Calculated properties

1. 4H-SiC, tungsten dopant on a carbon site, on the 2b site with 4 Si neighbours at a mean 1.88 Å, in the growth that favours it most, with chemical potentials relative to the elements of -0.15 eV for W and -0.2 eV for C: r2SCAN with HSE06 band edges (remark: not converged with the cell's size; an unsure finite-size correction; not checked against measurements) energy of formation for net charge +4 with the electron chemical potential at the VBM 5.55 eV, energy of formation for net charge +3 with the electron chemical potential at the VBM 5.48 eV
2. zinc-blende BP in F-43m, interstitial W, in the growth that favours it most, with chemical potentials relative to the elements of -0.32 eV for W: r2SCAN with HSE06 band edges (remark: a lower state may be missing; the defect may not keep this charge in a larger cell; an unsure finite-size correction; not checked against measurements) energy of formation for net charge +3 with the electron chemical potential at the VBM 6.93 eV
3. monoclinic As2Se3, boron interstitial, in the growth that favours it most, with chemical potentials relative to the elements of -0.24 eV for B: r2SCAN+rVV10 with HSE06 band edges (remark: a lower state may be missing; not checked against measurements) energy of formation for net charge +3 with the electron chemical potential at the VBM 0.25 eV, energy of formation for net charge +2 with the electron chemical potential at the VBM 0.98 eV, energy of formation for net charge +1 with the electron chemical potential at the VBM 0.63 eV, energy of formation for net charge 0 with the electron chemical potential at the VBM 1.63 eV, energy of formation for net charge -1 with the electron chemical potential at the VBM 2.90 eV, formation energy (E_F = E_g/2) 1.63 eV
4. α-Ga2O3 in R-3c, boron dopant on an oxygen site, in the growth that favours it most, with chemical potentials relative to the elements of -1.53 eV for B and -3.34 eV for O: r2SCAN with HSE06 band edges (remark: not checked against measurements) energy of formation for net charge +3 with the electron chemical potential at the VBM -6.52 eV, energy of formation for net charge -1 with the electron chemical potential at the VBM 10.56 eV, energy of formation for net charge -2 with the electron chemical potential at the VBM 14.88 eV, energy of formation for net charge -3 with the electron chemical potential at the VBM 20.15 eV, formation energy (E_F = E_g/2) 0.44 eV
5. α-GeTe in R3m, magnesium dopant on a germanium site, in the growth that favours it most, with chemical potentials relative to the elements of -1.98 eV for Mg and 0 eV for Ge: r2SCAN+rVV10 with HSE06 band edges (remark: the defect may not keep this charge in a larger cell; not checked against measurements) energy of formation for net charge -2 with the electron chemical potential at the VBM 2.30 eV
6. triclinic ordered Hf0.5Zr0.5O2 in P-1, magnesium dopant on a hafnium site, an ordered alloy, in the growth that favours it most, with chemical potentials relative to the elements of -4.85 eV for Mg and -9.21 eV for Hf: r2SCAN with HSE06 band edges + a polaron self-interaction correction (remark: not checked against measurements) energy of formation for net charge -1 with the electron chemical potential at the VBM 4.46 eV
7. orthorhombic zirconium oxide (ZrO2) in Pca21, argon interstitial, in the growth that favours it most, with chemical potentials relative to the elements of 0 eV for Ar: r2SCAN with HSE06 band edges (remark: a lower state may be missing; not checked against measurements) energy of formation for net charge +1 with the electron chemical potential at the VBM 5.63 eV, energy of formation for net charge 0 with the electron chemical potential at the VBM 6.87 eV, energy of formation for net charge -1 with the electron chemical potential at the VBM 11.43 eV, energy of formation for net charge -2 with the electron chemical potential at the VBM 16.21 eV, formation energy (E_F = E_g/2) 6.87 eV
8. orthorhombic Si2CN4 in Aea2, arsenic interstitial, with the pure elements as reservoirs: HSE06 hybrid DFT (remark: a lower state may be missing; not checked against measurements) energy of formation for net charge -1 with the electron chemical potential at the VBM 6.86 eV, energy of formation for net charge -2 with the electron chemical potential at the VBM 11.27 eV, energy of formation for net charge -3 with the electron chemical potential at the VBM 16.30 eV
9. 1T-HfS2, chlorine interstitial, with the pure elements as reservoirs: HSE06 hybrid DFT (remark: a lower state may be missing; not checked against measurements) energy of formation for net charge -1 with the electron chemical potential at the VBM 2.78 eV
10. trigonal YOF, titanium dopant on an yttrium site, in the growth that favours it most, with chemical potentials relative to the elements of -1.02 eV for Ti and -3 eV for Y: r2SCAN with HSE06 band edges (remark: not checked against measurements) energy of formation for net charge +1 with the electron chemical potential at the VBM -3.11 eV, energy of formation for net charge 0 with the electron chemical potential at the VBM 1.15 eV, energy of formation for net charge -1 with the electron chemical potential at the VBM 6.20 eV, formation energy (E_F = E_g/2) 0.21 eV
11. CuAu-ordered Ga0.5Al0.5As, silicon interstitial, an ordered alloy, in the growth that favours it most, with chemical potentials relative to the elements of 0 eV for Si: r2SCAN with HSE06 band edges (remark: a lower state may be missing; an unsure finite-size correction; not checked against measurements) energy of formation for net charge +3 with the electron chemical potential at the VBM 2.31 eV
12. α-GeSe in Pnma, Zr on Ge's site, in the growth that favours it most, with chemical potentials relative to the elements of -3.82 eV for Zr and 0 eV for Ge: r2SCAN+rVV10 with HSE06 band edges (remark: not checked against measurements) energy of formation for net charge +2 with the electron chemical potential at the VBM 1.03 eV, energy of formation for net charge +1 with the electron chemical potential at the VBM 1.62 eV, formation energy (E_F = E_g/2) 2.30 eV
13. In3AlAs4 in P-43m, Sn on As's site, an ordered alloy, in the growth that favours it most, with chemical potentials relative to the elements of 0 eV for Sn and -0.72 eV for As: r2SCAN+rVV10 with HSE06 band edges (remark: not checked against measurements) energy of formation for net charge +1 with the electron chemical potential at the VBM 1.13 eV, energy of formation for net charge 0 with the electron chemical potential at the VBM 1.25 eV, energy of formation for net charge -1 with the electron chemical potential at the VBM 1.79 eV, formation energy (E_F = E_g/2) 1.25 eV
14. B-Nb2O5 in C2/c, F on O's site, on the 8f site with 2 Nb neighbours at a mean 1.94 Å, in the growth that favours it most, with chemical potentials relative to the elements of -3.88 eV for F and -3.19 eV for O: r2SCAN with HSE06 band edges + a polaron self-interaction correction (remark: not checked against measurements) energy of formation for net charge 0 with the electron chemical potential at the VBM 0.33 eV
15. romarchite (SnO), titanium dopant on a tin site, in the growth that favours it most, with chemical potentials relative to the elements of -4.3 eV for Ti and 0 eV for Sn: r2SCAN+rVV10 with HSE06 band edges (remark: an unsure finite-size correction; not checked against measurements) energy of formation for net charge +2 with the electron chemical potential at the VBM 2.53 eV, energy of formation for net charge +1 with the electron chemical potential at the VBM 2.05 eV, formation energy (E_F = E_g/2) 2.19 eV
16. Dy2O3 in Ia-3, B on O's site, with the pure elements as reservoirs: HSE06 hybrid DFT (remark: an unsure finite-size correction; the guest's 4f shell is frozen; not checked against measurements) energy of formation for net charge +5 with the electron chemical potential at the VBM -7.88 eV
17. rhombohedral LaAlO3, platinum interstitial, in the growth that favours it most, with chemical potentials relative to the elements of 0 eV for Pt: r2SCAN with HSE06 band edges (remark: a lower state may be missing; not checked against measurements) energy of formation for net charge +2 with the electron chemical potential at the VBM 2.00 eV, energy of formation for net charge +1 with the electron chemical potential at the VBM 5.67 eV, energy of formation for net charge 0 with the electron chemical potential at the VBM 9.09 eV, formation energy (E_F = E_g/2) 7.32 eV
18. h-BN, platinum interstitial, in the growth that favours it most, with chemical potentials relative to the elements of 0 eV for Pt: r2SCAN+rVV10 with HSE06 band edges (remark: a lower state may be missing; the defect may not keep this charge in a larger cell; an unsure finite-size correction; not checked against measurements) energy of formation for net charge +3 with the electron chemical potential at the VBM 3.29 eV
19. ferroelectric orthorhombic HfO2, molybdenum interstitial, in the growth that favours it most, with chemical potentials relative to the elements of 0 eV for Mo: r2SCAN with HSE06 band edges (remark: a lower state may be missing; an unsure finite-size correction; not checked against measurements) energy of formation for net charge +6 with the electron chemical potential at the VBM -7.93 eV, energy of formation for net charge +5 with the electron chemical potential at the VBM -6.92 eV, energy of formation for net charge +4 with the electron chemical potential at the VBM -5.50 eV
20. tetragonal BaTiO3, ruthenium dopant on a titanium site, with the pure elements as reservoirs: HSE06 hybrid DFT (remark: the perfect host is probably unstable at 0 K; a hybrid suits this metal reservoir poorly; not checked against measurements) energy of formation for net charge 0 with the electron chemical potential at the VBM 6.78 eV, energy of formation for net charge -1 with the electron chemical potential at the VBM 8.90 eV, energy of formation for net charge -2 with the electron chemical potential at the VBM 11.29 eV
21. cubic Sc2O3 in Ia-3, lithium interstitial, in the growth that favours it most, with chemical potentials relative to the elements of -0.13 eV for Li: r2SCAN with HSE06 band edges (remark: a lower state may be missing; not checked against measurements) energy of formation for net charge +1 with the electron chemical potential at the VBM -3.45 eV, formation energy (E_F = E_g/2) -0.60 eV
22. monoclinic ordered Sc0.125Al0.875N in Cm, phosphorus dopant on a nitrogen site, an ordered alloy, on the 2a site with 4 Al neighbours at a mean 1.94 Å, in the growth that favours it most, with chemical potentials relative to the elements of -2.08 eV for P and -3.05 eV for N: r2SCAN with HSE06 band edges (remark: the host itself is unstable; the chemical potentials are unsure; not checked against measurements) energy of formation for net charge +2 with the electron chemical potential at the VBM 0.30 eV, energy of formation for net charge 0 with the electron chemical potential at the VBM 2.18 eV, energy of formation for net charge -2 with the electron chemical potential at the VBM 13.73 eV, formation energy (E_F = E_g/2) 2.18 eV
23. α-As2Te3 in C2/m, Ga on As's site, on the 4i site with 6 Te neighbours at a mean 2.88 Å, in the growth that favours it most, with chemical potentials relative to the elements of -0.98 eV for Ga and 0 eV for As: r2SCAN+rVV10 with HSE06 band edges (remark: not checked against measurements) energy of formation for net charge 0 with the electron chemical potential at the VBM 0.56 eV, energy of formation for net charge -2 with the electron chemical potential at the VBM 2.20 eV, formation energy (E_F = E_g/2) 0.56 eV
24. 2H-WSe2, antimony dopant on a selenium site, in the growth that favours it most, with chemical potentials relative to the elements of 0 eV for Sb and -0.92 eV for Se: r2SCAN+rVV10 with HSE06 band edges + a hydrogenic model with r2SCAN's band mass (remark: not checked against measurements) energy of formation for net charge 0 with the electron chemical potential at the VBM 1.62 eV